Q: What does HSE06 give for delafossite AlCuO2 in R-3m, no. 166 (uniaxial strain ∥ [1-100]: +3%)?
A: The E_strain is 6.513 meV per atom.

Q: What does r²SCAN give for NiZr2Si2 in Immm, no. 71 (same cell size and shape as Zr2PdSi2)?
A: The average DOS within approximately ±0.2 eV of the Fermi level is 0.751 states/eV per atom.

Q: What does optB88-vdW give for Ga3N2Sb in R3, no. 146?
A: The average DOS within approximately ±0.4 eV of the Fermi level is 0.087 states/eV per atom.

Task: estimate the mBEEF result for Be3HgS3Se in Pmm2, no. 25.
Answer: electron band mass 0.39 m_0

Task: estimate the vdW-DF result for Ru7Ag in Fm-3m, no. 225.
Answer: formation energy from the elements 0.36 eV atom⁻¹

Task: estimate the r²SCAN result for ordered In0.5Al0.5Cl3 in C2, no. 5.
Answer: calculated band-gap energy 4.47 eV

Task: estimate the rVV10 result for C5FeO5 in C2/c (-2% biaxial strain in the (001) plane).
Answer: E_strain 0.755 meV per atom and average in-plane stress (tensile positive) -0.427 GPa

Task: estimate the PBEsol result for FeCoNi2B4 in Pm (+3% uniaxial strain along [100]).
Answer: mean atomic volume 7.8 Å³ per atom

Task: estimate the r²SCAN result for ZnRh3 in Imm2, no. 44 (-1.5% biaxial strain parallel to (100)).
Answer: average DOS within approximately ±0.2 eV of the Fermi level 0.651 states/eV per atom, average Fermi velocity 4.479 10⁵ m/s and average in-plane stress (tensile positive) -6.857 GPa

Task: estimate the WC result for Mo2W5 in R-3m.
Answer: average DOS within approximately ±0.2 eV of the Fermi level 0.519 states/eV per atom

Task: estimate the r²SCAN result for Nb3Bi4LiO14 in C2/c, no. 15 ([001], [010] shear strain component = +3%).
Answer: electron band mass 1.40 m_0

Task: estimate the WC result for SnCdAg2S2Se2 in Ama2, no. 40.
Answer: average DOS within approximately ±0.4 eV of the Fermi level 0.288 states/eV per atom

Task: estimate the r²SCAN result for Cr3WNb4N4 in Amm2, no. 38 (uniaxial strain ∥ [100]: +0.5%).
Answer: distance from N to its farthest first-shell neighbor 2.341 angstrom and mean strain normal to the load axis -0.132 %

Task: estimate the PBEsol result for InGeBi in Cm, no. 8.
Answer: θ_D^el 159.4 K

Q: What does r²SCAN give for In6YLu in P4/mmm, no. 123?
A: The formation energy from the elements is -0.48 eV atom⁻¹.

Q: What does PET-MAD-S 1.6 (machine-learned potential) give for Zn2SnMg2Te5 in I-4m2, no. 119?
A: The formation energy from the elements is -0.63 eV atom⁻¹.